Computed values

## δ-WC, -0.75% (11-20) biaxial strain
DFT-PBEsol results
theoretical band gap E_g: 0.00 eV
experimental value: unstrained WC (P-6m2): band gap 0 eV (a metal, no gap)

## In2GaAlN4 [Amm2], -1% uniaxial strain along [100]
DFT-r2SCAN results
theoretical band gap E_g: 1.06 eV

## C10H4Cl2N2S [P-1], at 3 GPa
evGW0@PBEsol results
theoretical band gap E_g: 2.86 eV

## Pt3S2Te2Se2, 2D sheet, in-plane ε_xx = ε_yy = +1%
PBE0@PBE results
theoretical band gap E_g: 1.96 eV

## SrCuSb2 [P4/nmm], at the lattice parameters of CaCuSb2
DFT-PBEsol results
theoretical band gap E_g: 0.00 eV

## MgBe4SSe4 [R3m], +2% (10-10) biaxial strain
DFT-HSE06 results
theoretical band gap E_g: 2.89 eV

## PbMn2F6 [P-31m], on the lattice of PbCo2F6
DFT-HSE06 results
theoretical band gap E_g: 4.36 eV

## RbLiCdSe2 [I-4m2]
PBEsol+SOC results
theoretical band gap E_g: 1.38 eV